r2SCAN+rVV10 predicts that a free-standing (111) slab of polar orthorhombic (Pca21) ZrO2 with 6 cation layers (polar axis c, with 1 × (OH⁻ added on the positive face and H⁺ added on the negative face), doped with 1 La for Zr and 1 interstitial H per 46 Å² cell, dopants in the outermost cation layer at the polarization's negative face) (remark: not checked against measurements) has an average effective coordination number of La of 6.5, an average bond length d_avg at the La site of 2.452 angstrom, an average Bader charge of La of 2.20 e, a minimum La–H distance of 4.33 angstrom and an average change in the vectors between bonded atoms far from any dopant of 0.00 angstrom.